Computed values

amorphous HfO2 on amorphous InGa3Zn2O8, O vacancy with added N (charge -1; 6.2 Å into the amorphous InGa3Zn2O8 from the interface; nearest its centre are N at 0.0 Å, Ga at 1.9 Å and Ga at 1.9 Å) in a stack | PBEsol on HSE06 geometries (remark: atoms' shifts narrowly missed their lab check; one small model of the interface; includes a wider rearrangement of the stack) | initial-state Ga 2p BE shift due to the defect for the atom with the lower of 2 distinct values 1.9 Å from its center -0.55 eV | defect-induced ΔE_B(Ga 2p) (initial state, one atom 1.9 Å from the defect center, higher of 2 distinct values there) -0.33 eV | defect-induced Zn 2p BE shift in the initial-state approximation (one atom, 2.1 Å from the defect center) 0.33 eV | defect-induced In 3d BE shift in the initial-state approximation (one atom, 2.2 Å from the defect center) -0.14 eV | defect-induced O 1s BE shift in the initial-state approximation (one atom, 2.9 Å from the defect center) -0.23 eV | initial-state O 1s BE shift due to the defect for the atom with the lower of 2 distinct values 3.0 Å from its center -0.34 eV
a-SiO2 on a-InGaZnO4, O vacancy (charge 0; 1.3 Å into the amorphous InGaZnO4 from the interface; nearest its centre are Ga at 1.5 Å, In at 1.6 Å and O at 2.7 Å) in a stack | PBEsol on HSE06 geometries (remark: atoms' shifts narrowly missed their lab check; one small model of the interface; includes a wider rearrangement of the stack) | defect-induced Ga 2p BE shift in the initial-state approximation (one atom, 1.5 Å from the defect center) 0.00 eV | defect-induced In 3d BE shift in the initial-state approximation (one atom, 1.6 Å from the defect center) 0.03 eV | defect-induced O 1s BE shift in the initial-state approximation (one atom, 2.7 Å from the defect center) 0.38 eV | initial-state O 1s BE shift due to the defect for the atom with the lower of 2 distinct values 2.8 Å from its center -0.79 eV | defect-induced ΔE_B(O 1s) (initial state, one atom 2.8 Å from the defect center, higher of 2 distinct values there) 0.16 eV | defect-induced O 1s XPS binding energy shift in the initial-state approximation for an atom located 3.0 Å from the center of the defect, ranked 3rd of the 3 types there in descending order of value -0.41 eV